DFT-r2SCAN gives hexagonal As1 Fe1 Mn1 (space group P-62m, #189) a formation energy from the elements of -0.21 eV/atom.
DFT-r2SCAN predicts that orthorhombic C1 Sn1 Ti3 (space group Cmcm, #63) has a formation energy from the elements of -0.71 eV/atom.
DFT-r2SCAN predicts that monoclinic H2 O2 Pt1 S2 Sr2 (space group C2/m, #12) has a formation energy from the elements of -1.69 eV/atom.
DFT-r2SCAN predicts that ordered inverse spinel zinc orthotitanate has a self-trapping energy for holes of 0.48 eV and a depth of the hole polaron level of 1.30 eV.
DFT-r2SCAN predicts that cubic perovskite cesium magnesium fluoride has a mass density of 4.82 g/cm³, a decomposition energy (negative if stable) of 48 meV atom⁻¹ and an E_coh of 4.46 eV/atom.
an optimally tuned hybrid (PBE-based) gives monoclinic Ba2 Cu2 S5 Th1 (space group C2/m, #12) a tuned fraction of short-range exact exchange of 31.2 % and a spread of the Wannier function used for tuning of 2.73 Å².
r2SCAN+rVV10 predicts that tetragonal Cu2 Si1 Te4 Zn1 (space group I-4, #82) has a mass density of 5.79 g/cm³, a decomposition energy (negative if stable) of 8 meV atom⁻¹ and an E_coh of 3.29 eV/atom. In the lab, Cu2 Si1 Te4 Zn1 (stannite, I-42m) shows a density of 5.77 g/cm³ (300 K, X-ray).
DFT-PBEsol predicts that monoclinic Au4 C6 Nb2 Ta7 (space group P2/m, #10) has a magnetic moment of 0.00 μB per atom.
DFT-r2SCAN gives tetragonal Ba1 O8 (space group I4/m, #87) a mass density of 2.94 g/cm³, a decomposition energy (negative if stable) of 135 meV atom⁻¹, an E_coh of 3.33 eV/atom and an electronic density of states at the Fermi level N(E_F) of 0.18 per eV per atom.
DFT-r2SCAN gives a (100)-oriented tetragonal Ga2 Zn1 Zr1 surface (space group P4/mmm, #123) a surface energy γ of 1.46 J m-2.
DFT-r2SCAN predicts that a (110)-oriented surface of diopside (calcium magnesium metasilicate) (space group C2/c, #15) has a surface energy γ of 1.06 J m-2.
r2SCAN+rVV10 predicts that KBaRh3PtBi4 (space group P1) has a mass density of 10.20 g/cm³, an E_coh of 4.07 eV/atom and an electronic density of states at the Fermi level N(E_F) of 0.543 per eV per atom.
DFT-r2SCAN predicts that a (001)-oriented monoclinic C3 N3 Th1 Zr5 surface (space group P2_1/m, #11) has a surface energy γ of 0.78 J m-2.
DFT (LDA) predicts that tetragonal Mg1 Ru1 Si1 (space group P4/nmm, #129) has a bulk modulus of 116 GPa.
DFT-r2SCAN gives a (100)-oriented tetragonal O1 Zr2 surface (space group I4_1/amd, #141) a work function of 3.19 eV.
RPBE gives a (116)-oriented tetragonal hafnium digermanide surface (space group I4_1/amd, #141) a RPBE-calculated hydrogen adsorption energy ΔE_H* of -0.02 eV.
DFT-r2SCAN predicts that monoclinic Ag2 Cs1 Pa1 Te4 (space group C2/m, #12) has a formation energy from the elements of -0.84 eV/atom.
DFT-r2SCAN predicts that orthorhombic Ga7 Ni9 Zn2 (space group Cmmm, #65) has a formation energy from the elements of -0.34 eV/atom.
DFT-r2SCAN predicts that a (122)-oriented orthorhombic ordered Mg0.5Zn0.5As2 surface (space group P222_1, #17) (remark: may be polar) has a surface energy γ of 0.63 J m-2.
DFT-HSE06 predicts that triclinic Bi6 O20 P4 Sr1 (space group P-1, #2) has a calculated energy gap of 4.93 eV.
r2SCAN+U+rVV10 predicts that NaNi2AlO6 (space group P2/m) has an average volume per atom of 10.9 Å^3/atom.
DFT-PBEsol predicts that tetragonal Mg1 O12 Te3 Zn2 (space group P4/m, #83) has a modulus of rigidity of 30 GPa and a Young modulus of 80 GPa.
DFT-r2SCAN gives a (0001)-oriented trigonal Li1 Lu1 Te2 surface (space group P-3m1, #164) a surface energy γ of 0.34 J m-2.
DFT-r2SCAN predicts that the (131) surface of Tl2ThTe3 (space group C2/m) has a surface energy γ of 0.29 J m-2.